[LAK] BaSn2O3(001) (Imma), 5.1 Å thick film (remark: doubtful: it includes the strain energy of another functional's geometry): surface energy per unit area = 0.29 J/m2
[r2SCAN+SOC] Ca2PdAl3(10-10) (P63/mmc), 14.5 Å thick film (remark: doubtful: it includes the strain energy of another functional's geometry): surface energy per unit area = 0.87 J/m2
[r2SCAN+SOC] Ta4W5(101) (I4/mmm), 9.1 Å thick film (remark: doubtful: it includes the strain energy of another functional's geometry): surface energy per unit area = 3.55 J/m2
[HSE06 hybrid DFT] diyttrium carbide electride(11-20) (R-3m), 10.7 Å thick film (remark: doubtful: it includes the strain energy of another functional's geometry): surface energy per unit area = 1.37 J/m2
[HSE06 hybrid DFT] YScCSe(11-20) (R3m), 5.4 Å thick film: surface energy per unit area = 1.43 J/m2
[r2SCAN meta-GGA] ZnIn8 (I4/mmm), (100) surface, 9.9 Å film (remark: doubtful: it includes the strain energy of another functional's geometry): surface energy per unit area = 0.39 J/m2
[vdW-DF-cx] L12 ZrPt3(111) (Pm-3m), 9.2 Å thick film (remark: doubtful: it includes the strain energy of another functional's geometry): surface energy per unit area = 2.34 J/m2
[HSE06 hybrid DFT] Mg4RhNi (P4/mmm), (110) surface, 4.4 Å film (remark: doubtful: it includes the strain energy of another functional's geometry): surface energy per unit area = 1.21 J/m2
[r2SCAN+D3(BJ)-ATM] NbRuCu(110) (I4mm), 11.4 Å thick film: surface energy per unit area = 2.39 J/m2
[BEEF-vdW] Ba8Pt3Pd2(110) (C2/m), 7.6 Å thick film (remark: doubtful: it includes the strain energy of another functional's geometry): surface energy per unit area = 0.42 J/m2
[r2SCAN meta-GGA] V3Mo (Cmcm), (010) surface, 4.2 Å film: surface energy per unit area = 2.79 J/m2
[DFT (PBEsol)] WPt5(10-10) (R32), 6.9 Å thick film: surface energy per unit area = 2.49 J/m2
[r2SCAN meta-GGA] Ru3Co2Ni2(010) (Cm), 6.4 Å thick film (remark: doubtful: it includes the strain energy of another functional's geometry): surface energy per unit area = 2.57 J/m2
[PBEsol+D3(BJ)] ordered AlP0.5As0.5(11-20) (P-6m2), 9.1 Å thick film (remark: doubtful: it includes the strain energy of another functional's geometry): surface energy per unit area = 0.98 J/m2
[r2SCAN meta-GGA] MgCdZn3Te5(11-20) (R3m), 4.4 Å thick film: surface energy per unit area = 0.25 J/m2
[EAM (force field)] ZrPd2Cu (Pmmn), (100) surface, 6.8 Å film: surface energy per unit area = 1.68 J/m2
[r2SCAN+D3(BJ)-ATM] CrB-type scandium monosilicide(100), 4.0 Å thick film: surface energy per unit area = 2.08 J/m2
[r2SCAN+SOC] BaCaPt(001) (P4/nmm), 16.1 Å thick film: surface energy per unit area = 0.35 J/m2
[DFT-LDA] HfTaC2(100) (P4/nmm), 6.4 Å thick film (remark: doubtful: it includes the strain energy of another functional's geometry): surface energy per unit area = 3.99 J/m2
[HSE06 hybrid DFT] ScTlGeBr6(11-20) (P312), 3.5 Å thick film: surface energy per unit area = 0.12 J/m2
[PET-OMAD-S (machine-learned potential)] CaZrP2 (R3m), (11-20) surface, 3.8 Å film: surface energy per unit area = 0.95 J/m2
[HISS] ordered Mg0.5Zn0.5O(100) (P4/nmm), 6.0 Å thick film (remark: doubtful: it includes the strain energy of another functional's geometry): surface energy per unit area = 2.02 J/m2
[HSE06 hybrid DFT] Nb2Ti3C5(100) (C2/m), 8.9 Å thick film (remark: doubtful: it includes the strain energy of another functional's geometry): surface energy per unit area = 3.99 J/m2
[HSE06 hybrid DFT] Cu5In(10-10) (P-62m), 4.0 Å thick film (remark: doubtful: it includes the strain energy of another functional's geometry): surface energy per unit area = 1.40 J/m2